osmium monosilicide (OsSi) (Pm-3m), free-standing (110) nanofilm (thickness 0.42 nm), 2-atomic-layer film with current flowing along [1-10] at 300 K by RPBE on rescaled r2SCAN geometries (remark: not checked against measurements) → ballistic conductance per width 6.89 G₀/nm, ballistic conductance per cross-sectional area 1.27 ×10¹⁵ S/m², ratio to the bulk's ballistic conductance per area 2.64, ratio to the bulk's conductivity (at the same constant relaxation time) 1.19
reaction Al(CH3CH(CH2)CH3)2(MeCp)* → Al(CH3CH(CH2)CH3)2* + (MeCp)* on Al-terminated D023-ZrAl3(110) by rev-vdW-DF2 → Al-C distance in the transition state (breaking bond) 2.52 Å, magnitude of the transition state's imaginary frequency (rigid slab) 94 cm-1, net Bader charge on the adsorbate in the transition state -0.67 e, zero-point correction to the forward barrier -0.03 eV